Crystal	Case	Method	Si-F WBO (bond to leaving group)	Intrinsic atomic orbital (IAO) charge on the Si center [e]	Intrinsic atomic orbital (IAO) charge of the departing fluorine [e]	Wiberg bond index of the forming Si–O bond
transition state in the aqueous cleavage of the Si-F bond of Si(SiH3)3-F (a cluster model of silicon after a halogen's etch) by water	1 further explicit water, in pure water, direct path with no adduct; at this point: Si-O forms, Si-F breaks and 2 H transfers	ωB97M-V/SMD//B3LYP-D4	0.28	0.68	-0.66	0.61